Simulation summary

Ir(acac)(CO)₂* → Ir(CO)₂* + acac* step on Ir(111) with 3.7 NH per 100 Å² preadsorbed, 1.61 nm² cell, acac: acetylacetonate by harmonic transition-state theory on RPBE//rev-vdW-DF2 (remark: the layer has a lower arrangement that the search missed; the barrier may be far too high, as the path may not begin at the reactant's lowest pose; the layer rearranges into a higher form than its reference, and a lower one may exist; the search may have missed a lower arrangement of the layer; DFT didn't follow the whole path; may be too fast, as any rise to the separated fragments isn't counted) → log10 of the forward rate constant in s⁻¹ (200 °C) -4.8, log10 of the forward rate constant in s⁻¹ (300 °C) -1.6, log10 of the forward rate constant in s⁻¹ (400 °C) 0.6, log10 of the reaction probability per collision from the gas (300 °C, if the layer doesn't block it) -17.4
NH₂NH* dissociation to NHNH* + H* at the (100) surface of rhodium by harmonic transition-state theory on r2SCAN+rVV10//rev-vdW-DF2 (remark: the same calculation in rev-vdW-DF2 missed its lab check on barriers) → log10 of the forward rate constant in s⁻¹ (200 °C) 8.0, log10 of the forward rate constant in s⁻¹ (300 °C) 8.9, log10 of the forward rate constant in s⁻¹ (400 °C) 9.5, log10 of the backward rate constant in s⁻¹ (300 °C, per site at unit coverages) 0.2